Simulation summary

| formula | space group | case | functional | HSE06 migration barrier of interstitial Cu along the lowest-energy path [eV] |
|---|---|---|---|---|
| B2 Be1 O4 | Cc, #9 | ion: Cu, by: interstitial, directions: 1 | a search for hops corrected in HSE06 (with a learned potential, which alone relaxed some or all structures) | 3.87 |